Simulation summary

- Ta3Pt3Ge2Si (P-6): DFT (PBE) (remark: doubtful: it includes the strain energy of another functional's geometry) enthalpy of formation -0.46 eV atom⁻¹
- In2SeS (P-6m2), +2% biaxial strain in the (0001) plane: PBE+D3(BJ) average volume per atom 28.4 Å³ per atom
- Ni2PBr (P3m1): revTPSS D(E) averaged from about 0.2 eV below to about 0.2 eV above E_F 0.913 states/eV per atom, Fermi velocity averaged over the Fermi surface 2.644 10⁵ m/s, DOS spin polarization near E_F -45.39 %, largest single-site spin moment (m_max) 0.667 μ_B
- MgVAsO6 (Cm): DFT (PBEsol) average volume per atom 12.4 Å³ per atom